## dissociation of adsorbed CH3C(CH2)CH3 into adsorbed CH3C(CH2)CH2 and H on Ru(0001)
harmonic transition-state theory on rev-vdW-DF2 results
remark: this method missed its lab check on barriers
log10 of the rate constant of the forward reaction in s⁻¹ at 200 °C: 8.5
log10 of the rate constant of the forward reaction in s⁻¹ at 300 °C: 9.3
log10 of the rate constant of the forward reaction in s⁻¹ at 400 °C: 9.9
log10 of the reverse reaction rate per site in s⁻¹ at unit coverages and 300 °C: 4.1
reactive sticking coefficient at 300 °C (log10): 0.0

## reaction MoCp2* + O* → Mo(Cp)* + cyclo[CH(O)CHCHCHCH]* on Mo(111)
harmonic transition-state theory on r²SCAN+rVV10//rev-vdW-DF2 results
remark: the same calculation in rev-vdW-DF2 missed its lab check on barriers; only an estimate, as no saddle converged
log10 of the site-normalized forward rate constant in s⁻¹ at unit coverages, 200 °C: -11.2
log10 of the site-normalized forward rate constant in s⁻¹ at unit coverages, 300 °C: -7.0
log10 of the site-normalized forward rate constant in s⁻¹ at unit coverages, 400 °C: -4.1
log10 of the reverse reaction rate per site in s⁻¹ at unit coverages and 300 °C: 0.9